First-principles data

Nb2RuCo3 in R-3m, +1.5% biaxial strain in the (0001) plane
functional: r2SCAN meta-GGA
cell volume per atom: 13.4 A^3/atom